At the r2SCAN+SOC level, a neutral Au vacancy in ScAu4Zn3 (P4/mmm) (32-atom cell, from the pure elements) (remark: doubtful: it includes the strain energy of another functional's geometry) shows a formation energy E_f of 0.73 eV.